DFT results

Cr₂Cu₃CaSb₂O₁₂ [Pn3̄] was studied in r²SCAN+U, where its single-crystal elastic constant C11 equals 391 GPa, its single-crystal elastic constant C12 equals 120 GPa and its single-crystal elastic constant C44 equals 98.8 GPa.